Calculated properties

a single Ag adatom at a close-packed step of Au(100)
functional: transition-state theory on RPBE with r2SCAN+rVV10's prefactor
remark: the same calculation in r2SCAN+rVV10 missed its lab check on barriers
adatom jump rate per path on the terrace at 25 °C: 240000 s⁻¹
adatom jump rate per path on the terrace at 100 °C: 6.2e+06 s⁻¹
adatom jump rate per path on the terrace at 250 °C: 2.6e+08 s⁻¹
adatom jump rate per path on the terrace at 400 °C: 2e+09 s⁻¹